Fe3GaO (Pm-3m) was studied in PBEsol, where its formation energy from the elements equals -0.31 eV/atom.